{"compound": "GdRu₂Ge₂", "space_group": "I4/mmm, No. 139", "system": "under biaxial strain of -1% in the (001) plane", "method": "DFT (PBEsol)", "D(E) averaged from about 0.2 eV below to about 0.2 eV above EF [states/eV per atom]": 0.609, "near-EF spin polarization [%]": -7.14, "maximum local spin moment [μ_B]": 6.803, "strain energy [meV/atom]": 2.463, "⟨σ∥⟩ (tension positive) [GPa]": -2.005}
{"compound": "SnPt₂S₆", "space_group": "P3̄1m, No. 162", "system": "(0001)-plane biaxial strain: +2%, cell clamped out of plane", "method": "GW (G0W0@PBE)", "calculated band gap [eV]": 1.55}
{"compound": "Pt3In5Al", "space_group": "P3m1", "method": "DFT (PBEsol)", "D(E) averaged from about 0.2 eV below to about 0.2 eV above EF [states/eV per atom]": 0.378}
{"compound": "CaNiSnO₄", "space_group": "Pnma, No. 62", "method": "PBE+U", "formation energy [eV per atom]": -2.20}
{"compound": "Cd₂MgSeTe₂", "space_group": "P3m1, No. 156", "system": "under biaxial strain of +1% in the (0001) plane", "method": "DFT (PBE)", "unit-cell parameter a [Å]": 4.604, "unit-cell parameter c [Å]": 11.02, "D_calc [g/cc]": 4.789, "mean NN distance [Å]": 2.742, "shortest bond length from Mg to its first coordination sphere [Å]": 2.589, "maximum first-shell bond length around magnesium [Å]": 2.815}
{"compound": "Zr₂SbN₂", "space_group": "I4/mmm, No. 139", "system": "pressure: 2 GPa", "method": "PET-OMat-S (machine-learned potential)", "remark": "without LO-TO splitting", "maximum zone-center phonon frequency (no LO-TO splitting) [cm-1]": 670}
{"compound": "Hf3V2S10", "space_group": "P-3m1", "method": "PBE+D3(BJ)", "near-EF spin polarization [%]": 75.70}
{"compound": "scandium tantalate", "space_group": "C2/c, No. 15", "method": "revPBE", "remark": "doubtful: it includes the strain energy of another functional's geometry", "formation energy [eV per atom]": -2.92}
{"compound": "Pb₂TiHfO₆", "space_group": "Amm2, No. 38", "method": "r2SCAN meta-GGA", "remark": "doubtful: it includes the strain energy of another functional's geometry", "formation energy [eV per atom]": -2.73}
{"compound": "Hf₂NbTiO₈", "space_group": "P4̄2m, No. 111", "method": "DFT (PBE)", "maximum local spin moment [μ_B]": 0.718}
{"compound": "HfZr₂S₆", "space_group": "P3̄m1, No. 164", "system": "applied [11̄00]–[112̄0] shear of +1.5%", "method": "r2SCAN+D3(BJ)", "mean NN distance [Å]": 2.547, "shortest bond length from S to its first coordination sphere [Å]": 2.535, "maximum first-shell bond length around sulfur [Å]": 2.565}
{"compound": "RuNbO4", "space_group": "Cmmm", "method": "DFT (PBEsol)", "DOS at EF [states/eV per atom]": 0.690, "near-EF spin polarization [%]": -16.30}